Simulation summary

r2SCAN+rVV10 gives Cs3TlMg2I8 (space group P-3m1) an atomic volume of 48.4 Å^3/atom.
r²SCAN predicts that NbV5Ru6 (space group Cmmm) has a niobium 4d occupation number per atom of 4.1, a band center ε_4d − EF of occupied Nb states of -3.53 eV, a vanadium 3d occupation number per atom of 3.7, a band center ε_3d − EF of occupied V states of -2.63 eV, a ruthenium 4d occupation number per atom of 7.3 and a band center ε_4d − EF of occupied Ru states of -3.50 eV.
r2SCAN shifted to the HSE06 gap predicts that AgCuAl2S4 (space group I-42m) has a RI at 589 nm (polarization ⊥ c) of 2.40 and a RI at 589 nm (along c) of 2.48.
r²SCAN predicts that troilite (FeS) (space group P-62c) has a mean Bader effective charge QB of Fe of 1.02 e and a mean Bader effective charge QB of S of -1.02 e.
r²SCAN gives LaRhSn (space group C2/m) a tin 5s occupation number per atom of 1.4, a band center ε_5s − EF of occupied Sn states of -7.98 eV, a tin 5p occupation number per atom of 2.7 and a band center ε_5p − EF of occupied Sn states of -2.90 eV.
HSE06 gives SrMnSi4O10 (space group P4/ncc) a theoretical minimum direct band gap of 3.74 eV.
r²SCAN predicts that HfTaGa (space group Ima2) has a theoretical E_gap of 0.00 eV.
r²SCAN gives Tl2CdSnO6 (space group R3) an electron DOS mass mde of 0.13 m_e, an effective conduction band density of states (300 K) of 1.2e+18 per cm³, an energy separation to the next conduction band of 3.65 eV, a hole effective mass of 3.3 m_e, a valence-band density-of-states effective mass of 5.1 m_e and an effective DOS Nv (T = 300 K) of 2.9e+20 per cm³.